hybrid DFT (HSE06) run on TiRhAs (P-62m) (remark: doubtful: it includes the strain energy of another functional's geometry) finished: energy of formation = -1.04 eV per atom
DFT-PBEsol run on Ru4FeIr4 (I4/mmm) finished: energy of formation = -0.01 eV per atom
mBEEF run on cubic MgZrPdCu intermetallic (#216) (remark: doubtful: it includes the strain energy of another functional's geometry) finished: energy of formation = -0.52 eV per atom
DFT-PBEsol run on triclinic Ga2Y6Se9S3 (#1) finished: energy of formation = -1.63 eV per atom
hybrid DFT (HSE06) run on monoclinic yttrium scandium aluminum oxide Y2ScAlO6 (#14) finished: energy of formation = -3.59 eV per atom
PET-MAD-S 1.6 (machine-learned potential) run on monoclinic Pd4Cu3InSn intermetallic (#8) finished: energy of formation = -0.32 eV per atom
hybrid DFT (HSE06) run on monoclinic sodium lithium platinum oxide NaLi3PtO4 (#8) finished: energy of formation = -1.29 eV per atom
r²SCAN+D3(BJ) run on Sb2Te3 (P-3m1) finished: energy of formation = -0.13 eV per atom [experiment: Sb2Te3 (rhombohedral, R-3m): formation enthalpy -56.5 kJ/mol, or -0.117 eV/atom (298 K)]